With LDA, we obtain for In2SiGeO7 (space group Cm, No. 8) (remark: doubtful) a lattice constant a of 6.513 Å and a mean bond length at the Ge site for 4-fold coordination of 1.749 Å. Calculations on Cs3KBr2I2 (space group R-3m, No. 166) with GGA-PBEsol yield a lattice constant a of 5.097 Å, a unit-cell parameter c of 50.77 Å, a mass per unit volume of 3.713 g/cc, an average nearest-neighbor distance of 3.584 Å and a mean bond length at the K site for 6-fold coordination of 3.388 Å. With GGA-PBEsol, we obtain for NaScN2I2 (space group P4/mbm, No. 127) a lattice constant a of 8.078 Å and a unit-cell parameter c of 5.205 Å. With r²SCAN, we obtain for Cu substituting for Zn in Mg2ZnO3 (space group P-6m2) (1 in 6) a lattice constant a of 3.484 Å, a unit-cell parameter c of 12.63 Å, a mean distance between the dopant and its 5 nearest neighbours of 2.045 Å and an atomic volume change ΔΩ/Ω_0 of -0.205 %. Calculations on the Cu(Ni) defect (next to 7 Fe and 5 Ni) in NiFe (space group Fmmm, No. 69) (6.25% Cu doping) with GGA-PBEsol yield a lattice constant a of 4.924 Å, a cell length b of 7.044 Å, a unit-cell parameter c of 9.993 Å, a mean distance between the dopant and its 12 nearest neighbours of 2.487 Å and an atomic volume change ΔΩ/Ω_0 of 0.236 %. With GGA-PBEsol, we obtain for hexagonal CsCdBr3 a lattice constant a of 7.621 Å, a unit-cell parameter c of 6.697 Å, a mass per unit volume of 4.782 g/cc, an average nearest-neighbor distance of 2.973 Å and a mean bond length at the Cd site for 6-fold coordination of 2.764 Å. Experimentally, CsCdBr3 (P63/mmc) has a = 7.68, c = 6.73 Å (RbNiCl3 type, X-ray diffraction) and a density of 4.77 g/cm³ (hexagonal). Calculations on Cd substituting for In in Cs6InAs3 (space group P21/m) (1 in 4) with GGA-PBE yield a lattice constant a of 10.88 Å, a cell length b of 6.453 Å, a unit-cell parameter c of 12.41 Å, a mean distance between the dopant and its 3 nearest neighbours of 2.700 Å and an atomic volume change ΔΩ/Ω_0 of -0.101 %. Calculations on MgNi2O4 (space group I41/a, No. 88) with r²SCAN yield a lattice constant a of 5.851 Å, a unit-cell parameter c of 8.068 Å, a mass per unit volume of 4.947 g/cc, an average nearest-neighbor distance of 1.889 Å and a mean bond length at the Mg site for 4-fold coordination of 1.961 Å.